First-principles data

## Ga₂O₃ (C2/m, #12), β-Ga2O3 structure, b < c < a, β = 104°, uniaxial tensile stress along [001]
r2SCAN results
[010] lateral strain at a longitudinal tensile strain of 8.1%: -0.3 %
[010] lateral strain at a longitudinal tensile strain of 8.4%: -0.5 %
[010] lateral strain at a longitudinal tensile strain of 8.8%: -0.6 %
[010] lateral strain at a longitudinal tensile strain of 10%: -1.4 %

## amorphous Si₃N₄ surface with 4.3 NH₂ nm⁻² and 4.3 NH nm⁻², reaction N-H* + MoCl5 → N-MoCl4* + HCl at a full inhibitor layer of butylamine (bound by BuNH2 → C4H11N*; 1.7 per nm²), surface cell area 1.16 nm²
HSE06-D3(BJ)//r2SCAN+rVV10 results
remark: not checked against measurements; its edge-sharing tetrahedra may be unusually reactive; its electronic state is in doubt; one patch of a glass that a learned potential made; the separated products may be too high; the slab has a lower form
reaction energy to the fully separated products, referenced to the separated reactants: -1.70 eV

## a-SiO₂ with CH₃ bonded to surface Si at 4.1 groups/nm², C atom (in C4H10Al; bonded to 3 H and C; one of 2 alike) of reacted AlEt3 (split into C4H10Al (on O) and C2H5 (on Si)), coverage = 0.69/nm2
r2SCAN ΔSCF on r2SCAN+rVV10 geometries results
remark: not checked against measurements; one small patch, and a learned potential made the glass; other products may be lower
C 1s core-level shift with respect to C bound to 3 H and one C in gas-phase triethylaluminum: -0.16 eV
initial-state part of the C 1s shift (relative to C bonded to 3 H and C in gaseous AlEt3): 0.37 eV
final-state (screening) part of the C 1s shift (relative to C bonded to 3 H and C in gaseous AlEt3): -0.53 eV

## reaction Cu(acac)2* → Cu(CH3C(O)CHC(CH2)O)(acac)* + H* on Al-terminated θ-CuAl2(001) precovered with 5.5 CH3 per nm², 1.83 nm² cell, acac: acetylacetonate
harmonic transition-state theory on RPBE//rev-vdW-DF2 results
remark: the surface itself rearranges; the layer rearranges into a higher form than its reference, and a lower one may exist; may be too fast, as any rise to the separated fragments isn't counted
log10 of the reactive sticking probability at 300 °C, assuming no blocking by the layer: -19.7

## amorphous ternary oxide containing indium and zinc in a mole ratio of 1 to 1, O atom (of those within 4 Å) whose 1s level changes most at an O vacancy (charge +2)
LAK with a full core hole on r2SCAN geometries results
remark: such values missed their lab check; a learned potential made the glass; some sites aren't minima in HSE06; some sites include a lasting rearrangement of the glass
O K-edge NEXAFS centroid position (528 to 548 eV, broadened by 1 eV, energy axis calibrated on the experimental ZnO peak, mean of 16 absorbing sites): 538.26 eV
spectral centre of mass of the O K-edge absorption (528 to 548 eV, 1 eV smearing, calibrated using the measured peak of ZnO, minimum among 16 sites): 537.83 eV
O K-edge XANES centroid energy (max. of 16 sites, range 528–548 eV, broadening 1 eV, calibrated to the expt. ZnO peak): 538.56 eV
1σ spread of the O K-edge absorption centroid over 16 sites: 0.20 eV
center of gravity of the O K-edge absorption between 528 and 548 eV, averaged over the 6 sites with 2 In and 2 Zn nearest neighbors (1 eV broadening, calibrated against the experimental ZnO peak): 538.30 eV
center of gravity of the O K-edge absorption between 528 and 548 eV, averaged over the 4 sites with 3 In and 1 Zn nearest neighbors (1 eV broadening, calibrated against the experimental ZnO peak): 538.20 eV

## ZnGaInO₄ (P2/m, #10), nitrogen on the oxygen site (NO), Ga and Zn ordered in rows, charge 0, spin 1/2, on the O site with 2 Ga and 2 Zn at a mean 2.03 Å, about Cs symmetry, nucleus: O with 2 Ga at 1.88 to 2.20 Å and 2 Zn at 1.97 to 1.98 Å, 2.77 Å from the atom with the most spin, mean of 2 alike
HSE06 results
isotropic part of the ¹⁷O hyperfine tensor: -15.1 MHz
anisotropic ¹⁷O hyperfine coupling constant b (A∥ = a + 2b): -6.00 MHz
eQV_zz/h at the ¹⁷O nucleus: 2.84 MHz
ηQ: 0.86
Voronoi atomic spin population ρ: 0.032 electrons
PAW-sphere s spin population of the atom: 0.002 electrons

## a-SiCN:H with 39 at.% H (modeled as Si₃₆N₂₂C₂₈H₅₄), reaction Si-C + NH3 → Si-NH2 + H-C of one molecule with one Si-C bond, TS geometry, one site chosen for a low TS energy (before reaction: bond length 1.92 Å, Si under attack bound to 2 N and 2 C, departing C bound to 1 H and 3 Si at 93°, 102° and 146° from the bond)
r2SCAN+rVV10 results
remark: the glass is a bond-switching model
ν_imag (rest of the glass frozen): 677 1/cm
r(Si_attacked–C_leaving): 2.58 Å
r(Si_attacked–N_molecule): 1.90 Å
r(N_mol···H_transferred): 1.13 Å
distance of the transferred hydrogen atom from the leaving carbon atom: 1.59 Å

## gas-phase addition of NH₃ to RuOF₄ to form Ru(NH₂)(OH)F₄
PW6B95-D3(BJ)//ωB97X-D3(BJ) results
remark: not checked against measurements; spin-contaminated
enthalpy barrier at 298 K with respect to the free reactants on the singlet potential energy surface: 137.1 kJ/mol

## single-layer MoS₂ with 5.7 adsorbed H atoms per nm², reaction H(g) → H(surface), 1.40 nm² supercell
r2SCAN+rVV10 results
remark: not checked against measurements; this coverage is unstable against its neighbours, or a lower structure was missed
average ΔE of reaction over the coverage range from zero to the present coverage: -1.01 eV

## LaScO₃ perovskite, epitaxial (111) film, -2% in-plane biaxial strain, P21/c symmetry
r2SCAN+rVV10 results
remark: not checked against measurements
energy cost of straining the stress-free cell: 44.0 meV per formula unit
mean in-plane stress σ∥ (tension positive): -6.0 GPa

## Mo(CO)₆ + O → Mo(CO)₅ + CO₂ reaction with all species adsorbed on Mo(110)
harmonic transition-state theory on rev-vdW-DF2 results
remark: this method missed its lab check on barriers; a lower path, on which other bonds change too, may exist
log10 of the forward rate constant in s⁻¹ at 200 °C, per site at unit coverages: -4.8
log10 of the forward rate constant in s⁻¹ at 300 °C, per site at unit coverages: -1.6
log10 of the forward rate constant in s⁻¹ at 400 °C, per site at unit coverages: 0.7
common logarithm of the rate constant of the back reaction in s⁻¹ per site, at 300 °C and unit coverages: 1.5

## Cu (Fm-3m, #225), step along [1-10] on the (110) surface, stepped (5 5 -1) face without reconstruction, monolayer steps, 8.9 Å terrace width, mean of the 11-coordinate Cu atoms counting bonds up to 3.03 Å
PBEsol results
z − z_bulk (z along the outward normal of the vicinal surface): 0.03 Å
average bond length change relative to bulk: -0.4 %
centroid of the occupied d-projected DOS with respect to EF: -2.83 eV

## gas-phase dissociative ionization e⁻ + CH2=CMeCOOMe → CH3C(CH2)C(O)OCH2 + H⁺ + 2 e⁻, parent molecule: methyl methacrylate
B2GP-PLYP-D3(BJ)//ωB97X-D3(BJ) results
remark: this method's mean absolute error is over its lab check's limit; a structure keeps a stray imaginary mode
reaction threshold energy from thermochemistry at 0 K: 17.69 eV

## wurtzite-structure GaN with 4.17% of its cation sites occupied by B, (0001) thin film, -1% epitaxial strain, one Ga₄₆B₂N₄₈ SQS supercell, lowest unconstrained path found for ferroelectric switching of 48 f.u.
HSE06 on r2SCAN+rVV10 geometries results
remark: not checked against measurements
barrier height for polarization switching: 111.7 meV per formula unit

## bare Ge(100), with buckled dimers (p(2×2)), surface Ge atom (bonded to 3 Ge, and to O of the adsorbate; 0.5 Å below the adsorbate-free surface's top heavy atom) beside the adsorbed product of the step MoO2Cl2 → MoO2Cl* + Cl*, coverage 0.78 per nm²
HSE06 ΔSCF on r2SCAN+rVV10 geometries results
remark: its lab check passed, but had no case like this; a 3p hole stands in for the 3d one; the product may have lower forms
BE(Ge 3d5/2) relative to E_vac of the surface prior to adsorption (single-line experimental calibration): 34.24 eV
binding energy offset of the germanium 3d5/2 photoemission peak from the substrate's own peak: 0.41 eV

## SnO₂ in non-crystalline form, reaction Sn-O + HF → Sn-F + H-O of one molecule with one Sn-O bond, single typical site: bond length 2.05 Å, Sn under attack with 6 O neighbors, departing O with 3 Sn neighbors and angles to the bond of 102° and 130°
PBE0-D3(BJ) on r2SCAN+rVV10 geometries results
remark: the same calculation in r2SCAN+rVV10 missed its lab check on reaction energies; a learned potential made the glass; other bonds change too; the search is unsure in glasses with a metal; the molecule falls apart with no barrier; the attacked bond doesn't fully break
ΔE_rxn (vs. free molecule + empty glass, negative = favourable): 0.31 eV

## Sn-doped Si₃Ge (P-4m2, 0.694% of Si sites substituted, 2.5×10²⁰ cm⁻³), ordered alloy, periodic array of neutral dopants, site beside 2 Si and 2 Ge, at the undoped r2SCAN lattice, site symmetry mm2, no spin-orbit coupling
r2SCAN results
remark: not checked against measurements; another form is close in energy, and other methods may prefer it
number of free carriers per dopant atom in the host bands: 0.00

## CH3C(O)CHCCH adsorbed on Sc/Si-terminated ScSi(010) (axes c < a < b)
r2SCAN+rVV10//rev-vdW-DF2 results
remark: the same calculation in rev-vdW-DF2 missed its lab check; the program warned about an electronic state
ΔE_form with CH₄, H₂O and H₂ gases as the energy reference: 4.57 eV

## the gas-phase reaction WCl5(NiPr2) → WCl5 + NiPr2
a collision-limit estimate on r2SCAN-D4//PBE0-D3(BJ) results
remark: not checked against measurements; spin-orbit coupling is treated only roughly
log10 of an upper bound on the high-pressure rate constant in s⁻¹ at 200 °C: 1.4
log10 of an upper bound on the high-pressure rate constant in s⁻¹ at 300 °C: 4.7
log10 of an upper bound on the high-pressure rate constant in s⁻¹ at 400 °C: 7.1

## gaseous OsO⁻, quartet, anion of: osmium monoxide
ωB97M-V//ωB97X-D3(BJ) results
remark: the doublet is spin-contaminated, so the true gap may differ much
electronic energy difference E(doublet) − E(quartet): 0.47 eV

## free-standing (111) slab of polar orthorhombic (Pca21) HfO₂ with 2 cation layers, polar axis along c, clean surfaces
r2SCAN+rVV10 results
remark: not checked against measurements
average Bader charge on the cations of cation plane 1, counting from the surface with positive polarization charge: 2.64 e
average Bader charge on the cations of cation plane 2, counting from the surface with positive polarization charge: 2.64 e

## free-standing (101) slab of polar orthorhombic (Pca21) ZrO₂ with 8 cation layers, biaxially strained by +3%, bare surfaces, polar axis [001]
r2SCAN+rVV10 results
remark: not checked against measurements; it may have no barrier to the lower form; only metastable; the k-mesh can miss a band edge
IP of the P+ surface: 5.43 eV
ionization potential of the negatively polarized surface: 6.32 eV
electron affinity of the positive polar surface: 1.90 eV
E_vac − E_CBM at the negative polar face: 2.79 eV
calculated VBM–CBM gap (counting any surface states): 3.53 eV

## an isolated pair of neutral In and Sb atoms, lowest electronic state found, relative to the separate atoms
scalar-relativistic MP2 results
remark: not checked against measurements
pair interaction energy at an interatomic distance of 1 Å: 288.8 eV
pair interaction energy at an interatomic distance of 1.1 Å: 182.7 eV
pair interaction energy at an interatomic distance of 1.2 Å: 116.0 eV
pair interaction energy at an interatomic distance of 1.3 Å: 74.26 eV
pair interaction energy at an interatomic distance of 1.4 Å: 47.89 eV
pair interaction energy at an interatomic distance of 1.5 Å: 30.95 eV

## gaseous HfCpMe3, name: (cyclopentadienyl)trimethylhafnium
binary-encounter-Bethe (BEB) theory on Hartree-Fock orbitals with an ωB97M-V threshold results
remark: not checked against measurements; Hartree-Fock's electronic state may differ from DFT's
total electron-impact ionization cross section at 10 eV: 0.337 Å²
total electron-impact ionization cross section at 12 eV: 1.64 Å²
total electron-impact ionization cross section at 15 eV: 3.99 Å²
total electron-impact ionization cross section at 20 eV: 9.41 Å²
total electron-impact ionization cross section at 30 eV: 17.0 Å²
total electron-impact ionization cross section at 50 eV: 23.0 Å²